{"formula": "CoCp(CO)2 adsorbed on Co/Si-terminated CoSi(100) precovered with 6.4 Cl per nm²", "case": "A = 1.56 nm²", "xc": "rev-vdW-DF2", "remark": "the surface itself rearranges; the layer rearranges into a higher form than its reference, and a lower one may exist", "closest Co(ads)–Si(surf) contact [angstrom]": 2.40, "shortest adsorbate-surface Co-Co bond length [angstrom]": 2.61, "closest C(ads)–Co(surf) contact [angstrom]": 1.82, "r_max(Co–C), adsorbate-internal bonds [angstrom]": 2.13, "longest C-C bond length in the adsorbate [angstrom]": 1.44, "r_max(C–O), adsorbate-internal bonds [angstrom]": 1.18}